First-principles data

YNiZnGa2 [I-4m2] by DFT (r2SCAN) → states at the Fermi level 0.57 per eV per atom